Formula  Case  Method  Remark  Core-level Se 3d5/2 binding energy (from the vacuum level of the adsorbate-free surface, calibrated to one measured line) [eV]
α-cristobalite SiO2(101) with 4.9 single silanols per nm²  Se atom (in Cl2HHfSe; bonded to H and Hf; accepting an H bond from O) of the adsorbed product of the step O-HfCl3* + H2Se → O-HfCl2(SeH)* + HCl (earlier: HfCl4 binds at O-H and loses Cl as HCl), coverage 0.61 per nm²  r2SCAN ΔSCF on r2SCAN+rVV10 geometries  its lab check passed, but had no case like this; its calibration, in a metal, may not carry over; the product may have lower forms  60.37